Computed values

compound & space group & functional & electronic density of states near the Fermi level (within about 0.2 eV) [states/eV per atom] \\
\hline
As4AuCo & C2/m & LDA & 0.542 \\